zinc-blende BN, Si substitutional on B, charge 0, spin 1/2, about C3v symmetry, nucleus: B with 4 N at 1.54 to 1.57 Å, 2.61 Å from the atom with the most spin, mean of 6 alike | PBEsol on HSE06 geometries (remark: this charge is never the stable one; the cell is far too small for this state) | isotropic ¹¹B hyperfine coupling a -0.21 MHz | axial ¹¹B hyperfine coupling b (A∥ = a + 2b) 0.56 MHz | quadrupole coupling eQVzz/h of ¹¹B 0.49 MHz | net spin on the atom (in its Voronoi cell) 0.010 electrons
c-Si, complex formed by substitutional Se and substitutional B, charge 0, spin 1/2, about Cs symmetry, nucleus: B with 3 Si at 2.07 Å and 1 Se at 2.38 Å, part of the defect, 4.1 Å from the atom with the most spin | DD-PBE0 on HSE06 geometries (remark: probably depends on the cell's size) | isotropic ¹¹B hyperfine coupling a 7.81 MHz | axial ¹¹B hyperfine coupling b (A∥ = a + 2b) 4.72 MHz | quadrupole coupling eQVzz/h of ¹¹B 2.72 MHz | net spin on the atom (in its Voronoi cell) 0.085 electrons